Sb_Pd in TiPd2 (I4/mmm) (1 out of 18) was studied in DFT (r2SCAN), where its density of states within about 0.4 eV of the Fermi energy equals 0.495 states/eV per atom. Within DFT (r2SCAN), Ni_Pt in L12 VPt3 (1 out of 24) (remark: doubtful) is found to have a density of states within about 0.4 eV of the Fermi energy of 0.856 states/eV per atom, a DOS spin polarization near E_F of 66.58 %, a net spin magnetic moment per cell of 10.04 μ_B and a max. atomic spin moment m_s of 1.814 μ_B. ordered Sn0.125Ge0.875 (R3) was studied in DFT-PBEsol, where its density of states within about 0.4 eV of the Fermi energy equals 0.265 states/eV per atom. A neutral O vacancy (site 1 of 4) in Ba2Ti5O9 (P4/mmm) (32-atom cell) was studied in hybrid DFT (HSE06), where its density of states within about 0.4 eV of the Fermi energy equals 0.323 states/eV per atom. Al_Mg in Mg4Pd3In (P4/mmm) (1 out of 16) was studied in TM, where its density of states within about 0.4 eV of the Fermi energy equals 0.343 states/eV per atom. Sc6Zn7 (R-3m) was studied in DFT-PBEsol, where its density of states within about 0.4 eV of the Fermi energy equals 1.076 states/eV per atom. Within DFT-PBEsol, Hf3Zr3Fe8In2 (Cm) is found to have a density of states within about 0.4 eV of the Fermi energy of 1.070 states/eV per atom and a mixing energy relative to Hf3Fe4In and Zr3Fe4In in the R-3m structure of -6.160 meV atom⁻¹. Within AM05, Ba2Mg6Sn3 (P31m) is found to have a density of states within about 0.4 eV of the Fermi energy of 0.382 states/eV per atom. Within hybrid DFT (HSE06), PtAl4Si (P4/mmm) is found to have a density of states within about 0.4 eV of the Fermi energy of 0.232 states/eV per atom. La4CSe3 (P2/c) was studied in r2SCAN+D3(BJ)-ATM, where its density of states within about 0.4 eV of the Fermi energy equals 0.386 states/eV per atom. Within rVV10, Sn_In in Mg3In (P63/mmc) (1 out of 12) is found to have a density of states within about 0.4 eV of the Fermi energy of 0.440 states/eV per atom. Sc3Ru2Au (P4/mmm) was studied in r2SCAN+SOC, where its density of states within about 0.4 eV of the Fermi energy equals 0.390 states/eV per atom. Within DFT (r2SCAN), W_Zr in ZrTiPd (P4/nmm) (1 out of 8) is found to have a density of states within about 0.4 eV of the Fermi energy of 0.789 states/eV per atom. Within DFT-PBEsol, SrLaRh5As2 (P4/mmm) is found to have a density of states within about 0.4 eV of the Fermi energy of 0.514 states/eV per atom. TaMo10 (C2/m) was studied in DFT-PBEsol, where its density of states within about 0.4 eV of the Fermi energy equals 0.594 states/eV per atom. Within vdW-DF3-opt1, Sc6FeZn5 (C2/m) is found to have a density of states within about 0.4 eV of the Fermi energy of 0.702 states/eV per atom. Neutral V_Al in HfTaAl4 (F-43m) (calculated in a cell of 24 atoms) was studied in r2SCAN-L, where its density of states within about 0.4 eV of the Fermi energy equals 0.323 states/eV per atom. Neutral V_Ga (4-fold site) in ordered BaIn2.5Ga1.5 (P-4m2) (calculated in a cell of 30 atoms) was studied in WC, where its density of states within about 0.4 eV of the Fermi energy equals 0.312 states/eV per atom. Within DFT-PBEsol, a neutral Cu vacancy in AuCuNi3Sn2 (P1) (35-atom cell) is found to have a density of states within about 0.4 eV of the Fermi energy of 0.691 states/eV per atom. TaWCo3 (Cc) was studied in mBEEF, where its density of states within about 0.4 eV of the Fermi energy equals 0.779 states/eV per atom. Within WC, neutral V_As in BaHfAs2 (R-3m) (calculated in a cell of 28 atoms) is found to have a density of states within about 0.4 eV of the Fermi energy of 0.352 states/eV per atom. Ca2CoNi3P4 (P-4m2) was studied in hybrid DFT (HSE06), where its density of states within about 0.4 eV of the Fermi energy equals 0.266 states/eV per atom, its DOS spin polarization near E_F equals -0.08 % and its max. atomic spin moment m_s equals 1.794 μ_B. TiCo6Al (P4/mmm) was studied in DFT (r2SCAN) (remark: doubtful), where its density of states within about 0.4 eV of the Fermi energy equals 0.713 states/eV per atom, its DOS spin polarization near E_F equals -64.17 % and its max. atomic spin moment m_s equals 1.541 μ_B. Within WC, Pb_In (6-fold site) in MgSnIn4S8 (R3m) (1 out of 8) is found to have a density of states within about 0.4 eV of the Fermi energy of 0.163 states/eV per atom.